compound & space group & functional & ΔHf [eV/atom] \\
\hline
BaIrGe3 & I4mm & r2SCAN meta-GGA & -0.6 \\